BeOsSi in No. 107 / TPSS (remark: doubtful: it includes the strain energy of another functional's geometry) / ΔH$_{f}$ -0.52 eV atom⁻¹